With rev-vdW-DF2, we obtain for the reaction Ir(MeCp)(cod)* → Ir(cod)* + (MeCp)* on Ir(111) precovered with 0.6 (MeCp) per nm² (1.61 nm² cell, cod: 1,5-cyclooctadiene) (remark: this method missed its lab check on clean surfaces' barriers; the saddle is mainly another motion than the bond's breaking) an energy barrier for the surface reaction from the adsorbed initial state of 1.11 eV.
With RPBE//rev-vdW-DF2, we obtain for CHC(a) → C2(a) + H(a) on the Ru(0001) surface with a preadsorbed nitrogen density of 5.9 atoms/nm² (slab cell with a surface area of 1.02 nm²) (remark: the layer rearranges into a higher form than its reference, and a lower one may exist) an energy barrier for the surface reaction from the adsorbed initial state of 1.79 eV, a reverse activation barrier from the separately adsorbed products of 1.07 eV and an ETS(covered) − ETS(clean), both relative to the gas phase of 1.29 eV.
Calculations on the reaction CH3C(CH)O* → CH3CCH* + O* on Mo(110) with RPBE//rev-vdW-DF2 yield an energy barrier for the surface reaction from the adsorbed initial state of 0.18 eV.
With RPBE//rev-vdW-DF2, we obtain for RhO2* → RhO* + O* on Rh(111) an energy barrier for the surface reaction from the adsorbed initial state of 0.22 eV.